Calculated properties

Within SevenNet-0+D3(BJ) (machine-learned potential), YIn<sub>2</sub>Cu<sub>3</sub>O<sub>6</sub> [C2/m, #12] is found to have a transverse speed of sound in a polycrystal of 1.912 km/s and an elastic Debye temperature of 265.7 K.
TaNb<sub>4</sub>VN<sub>6</sub> [Amm2, #38] was studied in PET-OMAD-S (machine-learned potential), where its transverse speed of sound in a polycrystal equals 4.308 km/s and its elastic Debye temperature equals 658.7 K.
Within MACE-MPA-0 (machine-learned potential), ordered Sr<sub>0.5</sub>Ca<sub>0.5</sub>Cd [Fm-3m, #225] is found to have a transverse speed of sound in a polycrystal of 1.858 km/s and an elastic Debye temperature of 194.5 K.
Hg<sub>3</sub>ZnSeSTe<sub>2</sub> [Cm, #8] was studied in Stillinger-Weber (force field), where its transverse speed of sound in a polycrystal equals 1.548 km/s and its elastic Debye temperature equals 169.9 K.
Within MACE-MPA-0 (machine-learned potential), Ta3SiC4 [P-43m] is found to have a transverse speed of sound in a polycrystal of 2.228 km/s and an elastic Debye temperature of 319.0 K.
Within DFT-PBEsol, Sn2SiGeO8 [Imm2] is found to have a transverse speed of sound in a polycrystal of 3.958 km/s and an elastic Debye temperature of 602.4 K.
Li<sub>4</sub>Ga<sub>4</sub>Si<sub>3</sub>Ge [P-43m, #215] was studied in PET-OMat-S (machine-learned potential), where its transverse speed of sound in a polycrystal equals 3.459 km/s and its elastic Debye temperature equals 441.5 K.
Within SevenNet-l3i5 (machine-learned potential), ScInGeSiO<sub>7</sub> [P1, #1] is found to have a transverse speed of sound in a polycrystal of 3.480 km/s and an elastic Debye temperature of 498.7 K.
Within PET-OMat-S (machine-learned potential), K<sub>3</sub>Zn<sub>2</sub>HgSb<sub>3</sub> [R32, #155] is found to have a transverse speed of sound in a polycrystal of 1.787 km/s and an elastic Debye temperature of 182.0 K.
HfSnGe<sub>2</sub>O<sub>8</sub> [P-1, #2] was studied in SevenNet-l3i5 (machine-learned potential), where its transverse speed of sound in a polycrystal equals 3.797 km/s and its elastic Debye temperature equals 563.4 K.
Within PET-OMAD-S+D3(BJ) (machine-learned potential), Ca6N2BiSb [Fm-3m] is found to have a transverse speed of sound in a polycrystal of 3.563 km/s and an elastic Debye temperature of 419.7 K.
Within GFN1-xTB (tight binding), ordered Si<sub>0.625</sub>Ge<sub>0.375</sub> [P-43m, #215] is found to have a transverse speed of sound in a polycrystal of 3.559 km/s and an elastic Debye temperature of 416.0 K.
Within SevenNet-l3i5 (machine-learned potential), TaNbMo2Ir4Si4 [Pm] is found to have a transverse speed of sound in a polycrystal of 2.198 km/s and an elastic Debye temperature of 301.0 K.
Hf<sub>6</sub>ZrTiN<sub>8</sub> [Fm-3m, #225] was studied in PET-OMat-S (machine-learned potential), where its transverse speed of sound in a polycrystal equals 3.391 km/s and its elastic Debye temperature equals 498.0 K.
Al4PN3 [P-43m] was studied in DFT-PBE, where its transverse speed of sound in a polycrystal equals 5.439 km/s and its elastic Debye temperature equals 767.4 K.
Mg3CdHg2Zn2Te8 [C2] was studied in PET-OMat-S+D3(BJ) (machine-learned potential), where its transverse speed of sound in a polycrystal equals 1.595 km/s and its elastic Debye temperature equals 167.3 K.